Calculated properties

r²SCAN with HSE06 band edges run on ZnDy2S4 (Pnma, orthorhombic), S_Zn, under the most favorable growth conditions for the defect finished: formation energy in the +4 charge state with the Fermi level at the valence band maximum = 0.90 eV, formation energy in the +2 charge state with the Fermi level at the valence band maximum = 0.14 eV, formation energy in the +1 charge state with the Fermi level at the valence band maximum = 0.88 eV, formation energy in the 0 charge state with the Fermi level at the valence band maximum = 1.83 eV, formation energy in the -1 charge state with the Fermi level at the valence band maximum = 3.04 eV, formation energy in the -2 charge state with the Fermi level at the valence band maximum = 4.41 eV
DD-RSH-CAM run on cubic scandium oxide (Ia-3, cubic), Va_O finished: (2+/+) double donor level above the valence band = 4.16 eV, (2+/+) double donor level below the conduction band = 3.12 eV, (+/0) donor level above the valence band = 5.09 eV, (+/0) donor level below the conduction band = 2.20 eV, (0/−) acceptor level above the valence band = 6.47 eV, (0/−) acceptor level below the conduction band = 0.81 eV
DFT (r2SCAN) run on GaSc3O6(21-34) surface (R-3, rhombohedral), top layer Sc2O3, then Sc2Ga2O6 finished: specific surface energy = 1.45 J m⁻²
DFT (r2SCAN) run on AlFe2Ge(001) surface (P4/mmm, tetragonal), top layer half a layer of AlGe, then 2 Fe finished: E_vac − EF = 4.29 eV
DFT (r2SCAN) run on IrO2 (P42/mnm), dilute Co solute (remark: it replaces Ir) finished: solution energy E_sol at solute saturation = 0.40 eV, volume change = -6.0 Å³ per solute atom
DFT (r2SCAN) run on Pr3InO (Pm-3m), (110) surface, ending in half a plane of Pr over PrInO finished: E_vac − EF = 2.84 eV
DFT (r2SCAN) run on zinc-blende InP (F-43m), N on P's site next to P on In's site finished: Eb for N_P× + P_In•• -> (N_P–P_In)•• (energy released on pairing) = -0.12 eV, Eb for N_P× + P_In× -> (N_P–P_In)× (energy released on pairing) = 0.64 eV
r²SCAN with HSE06 band edges run on Ga2MgSiN4 (I-42m, tetragonal), Va_Mg (remark: further charges may be stable) finished: ZPL energy for electron capture by the -1 charge state = 2.12 eV, relaxation energy for electron capture in charge state -1 = 0.69 eV, mean phonon energy of the q → q − 1 electron-capture transition with q = -1 = 73 meV, lower bound to the Huang-Rhys S factor for electron capture at a centre in charge state -1 = 9.5, classical barrier for electron capture by multiphonon emission at a center of charge -1 = 0.73 eV, PL peak position for radiative electron capture by the -1 charge state = 1.42 eV